Calculated properties

MVS gives V3Mn (110) [#225] (8.2 Å film) a density of states within about 0.2 eV of the Fermi level of 1.077 states/eV per atom.
PBEsol gives Co4PdAl5 (110) [#123] (4.0 Å film) (remark: doubtful) a density of states within about 0.2 eV of the Fermi level of 1.276 states/eV per atom.
HSE06 gives Zr2Ni2In (110) [#65] (7.5 Å film) a density of states within about 0.2 eV of the Fermi level of 0.705 states/eV per atom.
HSE06 predicts that Nb4CrN5 (100) [#87] (10.3 Å film) has a density of states within about 0.2 eV of the Fermi level of 0.292 states/eV per atom, a spin polarisation near the Fermi level of -22.82 % and a largest spin moment on one atom of 2.653 μB.
r2SCAN gives Ag2Al (100) [#15] (14.2 Å film) a density of states within about 0.2 eV of the Fermi level of 0.283 states/eV per atom.
r2SCAN gives Co3Al4 (0001) [#166] (6.4 Å film) a density of states within about 0.2 eV of the Fermi level of 0.682 states/eV per atom.
r2SCAN+rVV10 predicts that Sc2Au2Zn3 (100) [#12] (8.8 Å film) has a density of states within about 0.2 eV of the Fermi level of 0.680 states/eV per atom.
PBEsol predicts that a (110)-cut slab of HfTiMoNi (about 9 Å thick, with Pt for the outermost Ni) has a density of states within about 0.2 eV of the Fermi level of 0.842 states/eV per atom.
r2SCAN predicts that TiIrAu (100) [#12] (13.1 Å film) has a density of states within about 0.2 eV of the Fermi level of 0.779 states/eV per atom.
LDA gives Mg4Ag5Bi (110) [#123] (7.1 Å film) a density of states within about 0.2 eV of the Fermi level of 0.354 states/eV per atom.
HSE06 gives Hf3RhCo2Al3 [#189] a density of states within about 0.2 eV of the Fermi level of 0.467 states/eV per atom.
r2SCAN gives a (110) film of CaScZnGa (about 7 Å thick, with Mg for the outermost Ca) a density of states within about 0.2 eV of the Fermi level of 0.544 states/eV per atom.